First-principles data

ruthenium adatom on iridium (110) by PBEsol (remark: functionals disagree on its spin) → distance to the closest Ir atom at the transition state for the easiest surface hop 2.38 Å, saddle-point height over the outermost atom of the clean surface, lowest-energy hopping path 1.23 Å, Bader charge at the saddle point of the lowest-barrier hop 0.22 e, adatom spin moment magnitude (Hirshfeld) at the lowest-barrier hopping saddle point 0.00 μ_B